crystal	system	theory	remark	result
wurtzite-structure ZnO containing 8.33 at.% sodium and 8.33 at.% scandium relative to total cations	stress-free, one quasi-random Zn40Na4Sc4O48 cell, single domain	HSE06	not checked against measurements	piezoelectric stress coefficient e33 1.25 C m⁻²; piezoelectric stress coefficient e31 -0.54 C m⁻²; piezoelectric stress coefficient e15 -0.38 C m⁻²; clamped-film piezoelectric coefficient e31,f -1.25 C m⁻²
polar orthorhombic (Pca21) ZrO2 with Ca on 6.25% of the cation sites and compensating vacancies on 3.12% of the O sites	(111) film at 0% biaxial strain, one quasi-random Zr30Ca2O62 cell, single domain, axis 1 the long one and 3 along the polarization as counted from fluorite	r2SCAN+rVV10	not checked against measurements; the polar phase is strongly distorted	piezoelectric stress coefficient e33 0.36 C m⁻²; piezoelectric stress coefficient e31 1.08 C m⁻²; piezoelectric stress coefficient e32 -0.93 C m⁻²; piezoelectric stress coefficient e15 0.20 C m⁻²; piezoelectric stress coefficient e24 0.86 C m⁻²
Pca2₁ Hf0.5Zr0.5O2 with Sr on 6.25% and Ta on 12.5% of the cation sites	stress-free, one quasi-random Hf13Zr13Ta4Sr2O64 cell, single domain, axis 1 the long one and 3 along the polarization as counted from fluorite	r2SCAN+rVV10	not checked against measurements	piezoelectric stress coefficient e33 -1.23 C m⁻²; piezoelectric stress coefficient e31 -1.98 C m⁻²; piezoelectric stress coefficient e32 -1.92 C m⁻²; piezoelectric stress coefficient e15 -0.16 C m⁻²; piezoelectric stress coefficient e24 0.91 C m⁻²
ZrO2 in the polar orthorhombic Pca2_1 structure with Sr replacing 3.12% of the cations and O vacancies on 1.56% (compensating) and 1.56% (uncompensated) of the O sites	stress-free, one quasi-random Zr31SrO62 cell, single domain, axis 1 the long one and 3 along the polarization as counted from fluorite	LDA	not checked against measurements	piezoelectric stress coefficient e33 -1.86 C m⁻²; piezoelectric stress coefficient e31 -0.78 C m⁻²; piezoelectric stress coefficient e32 -1.65 C m⁻²; piezoelectric stress coefficient e15 -0.08 C m⁻²; piezoelectric stress coefficient e24 0.76 C m⁻²